Simulation summary

Ir<sub>3</sub>Pr<sub>2</sub>Ge<sub>5</sub> (space group Ibam) was studied in DFT (r2SCAN), where its interband ε2 (0.5 eV) equals 62, its interband ε2 (0.75 eV) equals 31, its interband ε2 (1 eV) equals 21, its interband ε2 (1.25 eV) equals 22, its interband ε2 (1.5 eV) equals 19 and its interband ε2 (2 eV) equals 15.